Calculated properties

1. Ge7PoO16 (space group P2): HSE06 hybrid DFT mean atomic volume 16.3 Å³ per atom
2. yttrium aluminum gallium garnet (Y3Ga3Al2O12): r2SCAN meta-GGA mean atomic volume 11.2 Å³ per atom
3. monoclinic Ag1 In1 Mg1 S3 (space group Cc): HSEsol mean atomic volume 23.4 Å³ per atom
4. rhombohedral Al2 C3 Hg4 Nb4 Ti2 (space group R-3m): r2SCAN+rVV10 mean atomic volume 15.9 Å³ per atom